borosilicate glass with an atomic ratio B:Si = 4:15 (modeled as Si$_{30}$B$_{8}$O$_{72}$), one triplet O2 molecule, at one cell's bottleneck, in a ring of 7 Si, 3 B and 10 O atoms, centred 2.49 Å from the nearest atom of the undisturbed glass, closest contact O to O 2.65 Å by transition-state theory on r2SCAN+rVV10 (remark: not checked against measurements; the glass is a bond-switching model; the search can miss sites where the gas takes an electron or reacts; uncertain by an order of magnitude or more; a real film may be far more permeable) -> log10 of the permeability in mol/(m s Pa) (that cell's, dilute gas, 25 °C) -17.3, log10 of the permeability in mol/(m s Pa) (that cell's, dilute gas, 200 °C) -16.2, log10 of the permeability in mol/(m s Pa) (that cell's, dilute gas, 400 °C) -15.6, log10 of the permeability in mol/(m s Pa) (that cell's, dilute gas, 900 °C) -14.9